First-principles data

LiN in No. 62
functional: r2SCAN, Reuss's bound at 300 K
bulk modulus in the Reuss approximation at room temperature from the r2SCAN meta-GGA: 60.7 GPa

ScSbO4 in Cmmm
functional: r2SCAN, Reuss's bound at 300 K
bulk modulus in the Reuss approximation at room temperature from the r2SCAN meta-GGA: 179.8 GPa

Lu2Si2O7 in No. 14
functional: r2SCAN, Reuss's bound at 300 K
bulk modulus in the Reuss approximation at room temperature from the r2SCAN meta-GGA: 149.6 GPa

Li4Nd3Ge4 in No. 71
functional: r2SCAN, Reuss's bound at 300 K
bulk modulus in the Reuss approximation at room temperature from the r2SCAN meta-GGA: 57.1 GPa

Li4ZnGa2 in No. 160
functional: r2SCAN, Reuss's bound at 300 K
bulk modulus in the Reuss approximation at room temperature from the r2SCAN meta-GGA: 38.4 GPa

Ag4Zn in No. 198
functional: r2SCAN, Reuss's bound at 300 K
bulk modulus in the Reuss approximation at room temperature from the r2SCAN meta-GGA: 91.8 GPa

MgTe in No. 216
functional: r2SCAN+rVV10, Reuss's bound at 300 K
bulk modulus in the Reuss approximation at room temperature from the r2SCAN meta-GGA: 37.8 GPa

fluorite-type CoSi2 in Fm-3m
functional: r2SCAN, Reuss's bound at 300 K
bulk modulus in the Reuss approximation at room temperature from the r2SCAN meta-GGA: 188.9 GPa
experimental value: CoSi2 (Fm-3m): bulk modulus 158 GPa (298 K, 660 A film on Si(100), from fitted C11 and C12, Brillouin scattering)

TbReCo in No. 63
functional: r2SCAN, Reuss's bound at 300 K
bulk modulus in the Reuss approximation at room temperature from the r2SCAN meta-GGA: 137.3 GPa

VCrAlGe in F-43m
functional: r2SCAN, Reuss's bound at 300 K
bulk modulus in the Reuss approximation at room temperature from the r2SCAN meta-GGA: 99.5 GPa

YReCo in No. 74
functional: r2SCAN, Reuss's bound at 300 K
bulk modulus in the Reuss approximation at room temperature from the r2SCAN meta-GGA: 138.2 GPa

ScZr4B4C3 in No. 164
functional: r2SCAN, Reuss's bound at 300 K
bulk modulus in the Reuss approximation at room temperature from the r2SCAN meta-GGA: 208.2 GPa